Calculated properties

* Pt-doped (11-22)[1-100] symmetric tilt GB in hcp Ru, one solute atom per 0.95 nm²: DFT-r2SCAN (remark: not checked against measurements; the host has moments that may be an artifact) surface segregation energy from a substitutional site in bulk Ru, solute at its most stable site on either fracture surface (negative if bound) -0.89 eV
* In at the coincidence interface of Ru(0001) with Ti-terminated TiN(111), one solute atom per 1.01 nm², matched at 16:13 surface cells, rotated by 13.9°, TiN strained by 0.3% and 0.3%: DFT-r2SCAN (remark: not checked against measurements; an idealized interface, with no sites tried inside the TiN; the conductor would break within itself first) solute segregation energy to the free TiN fracture surface relative to a substitutional site in bulk Ru (negative if bound) -1.62 eV